We ran DFT-r2SCAN on ScHfRuGa (P4mm) and found that its mean atoms-in-molecules (AIM) basin volume for Sc is 10.9 Å³, its mean atoms-in-molecules (AIM) basin volume for Hf is 14.3 Å³, its mean atoms-in-molecules (AIM) basin volume for Ru is 23.2 Å³ and its mean atoms-in-molecules (AIM) basin volume for Ga is 21.9 Å³.
We ran DFT-r2SCAN on double perovskite Ba2YSbO6 and found that its mean atoms-in-molecules (AIM) basin volume for Ba is 22.8 Å³, its mean atoms-in-molecules (AIM) basin volume for Y is 11.7 Å³, its mean atoms-in-molecules (AIM) basin volume for Sb is 8.7 Å³ and its mean atoms-in-molecules (AIM) basin volume for O is 14.0 Å³.
We ran DFT-r2SCAN on KC2O2N5 (P-1) and found that its mean atoms-in-molecules (AIM) basin volume for K is 20.7 Å³, its mean atoms-in-molecules (AIM) basin volume for C is 7.6 Å³, its mean atoms-in-molecules (AIM) basin volume for O is 15.6 Å³ and its mean atoms-in-molecules (AIM) basin volume for N is 12.1 Å³.
We ran DFT-r2SCAN on FeB-type YNi (Pnma) and found that its mean atoms-in-molecules (AIM) basin volume for Y is 16.9 Å³ and its mean atoms-in-molecules (AIM) basin volume for Ni is 23.2 Å³.
When Ba2F5 (Ibam) is calculated with DFT-r2SCAN, the mean atoms-in-molecules (AIM) basin volume for Ba is 22.6 Å³ and the mean atoms-in-molecules (AIM) basin volume for F is 14.7 Å³.
We ran r²SCAN+rVV10 on Rb2Zn2AsP (P-6m2) and found that its mean atoms-in-molecules (AIM) basin volume for Rb is 28.0 Å³, its mean atoms-in-molecules (AIM) basin volume for Zn is 19.0 Å³, its mean atoms-in-molecules (AIM) basin volume for As is 33.8 Å³ and its mean atoms-in-molecules (AIM) basin volume for P is 32.6 Å³.
We ran DFT-r2SCAN on NiPd4AlAs (P4/mmm) and found that its mean atoms-in-molecules (AIM) basin volume for Ni is 11.7 Å³, its mean atoms-in-molecules (AIM) basin volume for Pd is 17.5 Å³, its mean atoms-in-molecules (AIM) basin volume for Al is 6.2 Å³ and its mean atoms-in-molecules (AIM) basin volume for As is 15.1 Å³.
When Ba2SrNp3N8 (R3m) is calculated with DFT-r2SCAN, the mean atoms-in-molecules (AIM) basin volume for Ba is 28.4 Å³, the mean atoms-in-molecules (AIM) basin volume for Sr is 22.4 Å³, the mean atoms-in-molecules (AIM) basin volume for Np is 16.0 Å³ and the mean atoms-in-molecules (AIM) basin volume for N is 17.2 Å³.
We ran DFT-r2SCAN on IrSb (P63/mmc) and found that its mean atoms-in-molecules (AIM) basin volume for Ir is 20.2 Å³ and its mean atoms-in-molecules (AIM) basin volume for Sb is 18.9 Å³.
We ran DFT-r2SCAN on Ag4ZnGa5 (C2/m) and found that its mean atoms-in-molecules (AIM) basin volume for Ag is 19.7 Å³, its mean atoms-in-molecules (AIM) basin volume for Zn is 13.9 Å³ and its mean atoms-in-molecules (AIM) basin volume for Ga is 16.8 Å³.
We ran DFT-r2SCAN on AcRh2Sn (R-3m) and found that its mean atoms-in-molecules (AIM) basin volume for Ac is 25.6 Å³, its mean atoms-in-molecules (AIM) basin volume for Rh is 22.1 Å³ and its mean atoms-in-molecules (AIM) basin volume for Sn is 21.9 Å³.
We ran DFT-r2SCAN on MgZrPd4Zn2 (P4/mmm) and found that its mean atoms-in-molecules (AIM) basin volume for Mg is 5.4 Å³, its mean atoms-in-molecules (AIM) basin volume for Zr is 12.7 Å³, its mean atoms-in-molecules (AIM) basin volume for Pd is 20.0 Å³ and its mean atoms-in-molecules (AIM) basin volume for Zn is 13.0 Å³.
When RhPt2Zn5 (I4/mmm) is calculated with DFT-r2SCAN, the mean atoms-in-molecules (AIM) basin volume for Rh is 18.1 Å³, the mean atoms-in-molecules (AIM) basin volume for Pt is 17.8 Å³ and the mean atoms-in-molecules (AIM) basin volume for Zn is 11.5 Å³.
When Pt7InGe2 (I4/mmm) is calculated with DFT-r2SCAN, the mean atoms-in-molecules (AIM) basin volume for Pt is 18.5 Å³, the mean atoms-in-molecules (AIM) basin volume for In is 13.0 Å³ and the mean atoms-in-molecules (AIM) basin volume for Ge is 10.7 Å³.
When ordered CsHg0.5Cd0.5Br3 (P21/c) is calculated with r²SCAN+rVV10, the mean atoms-in-molecules (AIM) basin volume for Cs is 39.2 Å³, the mean atoms-in-molecules (AIM) basin volume for Hg is 20.6 Å³, the mean atoms-in-molecules (AIM) basin volume for Cd is 16.8 Å³ and the mean atoms-in-molecules (AIM) basin volume for Br is 37.0 Å³.
When ScFe6Ge6 (Cmcm) is calculated with DFT-r2SCAN, the mean atoms-in-molecules (AIM) basin volume for Sc is 10.9 Å³, the mean atoms-in-molecules (AIM) basin volume for Fe is 11.6 Å³ and the mean atoms-in-molecules (AIM) basin volume for Ge is 16.6 Å³.
When EuPdCuP2 (I-4m2) is calculated with DFT-r2SCAN, the mean atoms-in-molecules (AIM) basin volume for Eu is 17.6 Å³, the mean atoms-in-molecules (AIM) basin volume for Pd is 17.1 Å³, the mean atoms-in-molecules (AIM) basin volume for Cu is 12.3 Å³ and the mean atoms-in-molecules (AIM) basin volume for P is 17.8 Å³.
We ran DFT-r2SCAN on ordered SrAg2Sn0.5Ge1.5 (P-4m2) and found that its mean atoms-in-molecules (AIM) basin volume for Sr is 19.7 Å³, its mean atoms-in-molecules (AIM) basin volume for Ag is 22.7 Å³, its mean atoms-in-molecules (AIM) basin volume for Sn is 25.9 Å³ and its mean atoms-in-molecules (AIM) basin volume for Ge is 23.4 Å³.
We ran DFT-r2SCAN on K2NaCoH6 (Fm-3m) and found that its mean atoms-in-molecules (AIM) basin volume for K is 19.4 Å³, its mean atoms-in-molecules (AIM) basin volume for Na is 10.0 Å³, its mean atoms-in-molecules (AIM) basin volume for Co is 11.5 Å³ and its mean atoms-in-molecules (AIM) basin volume for H is 9.9 Å³.
We ran DFT-r2SCAN on CoPt3Cu2 (Cmmm) and found that its mean atoms-in-molecules (AIM) basin volume for Co is 9.8 Å³, its mean atoms-in-molecules (AIM) basin volume for Pt is 16.9 Å³ and its mean atoms-in-molecules (AIM) basin volume for Cu is 10.2 Å³.
We ran DFT-r2SCAN on Ta2MoCo (P4/mmm) and found that its mean atoms-in-molecules (AIM) basin volume for Ta is 15.2 Å³, its mean atoms-in-molecules (AIM) basin volume for Mo is 17.2 Å³ and its mean atoms-in-molecules (AIM) basin volume for Co is 15.0 Å³.
We ran DFT-r2SCAN on Cu14AuGe (Amm2) and found that its mean atoms-in-molecules (AIM) basin volume for Cu is 11.6 Å³, its mean atoms-in-molecules (AIM) basin volume for Au is 17.4 Å³ and its mean atoms-in-molecules (AIM) basin volume for Ge is 14.0 Å³.
We ran r²SCAN+U on lanthanum chromate(V) (I41/amd) and found that its mean atoms-in-molecules (AIM) basin volume for La is 17.8 Å³, its mean atoms-in-molecules (AIM) basin volume for Cr is 7.8 Å³ and its mean atoms-in-molecules (AIM) basin volume for O is 16.1 Å³.
We ran DFT-r2SCAN on Sr4Pd2Pt (R-3m) and found that its mean atoms-in-molecules (AIM) basin volume for Sr is 21.5 Å³, its mean atoms-in-molecules (AIM) basin volume for Pd is 42.1 Å³ and its mean atoms-in-molecules (AIM) basin volume for Pt is 34.0 Å³.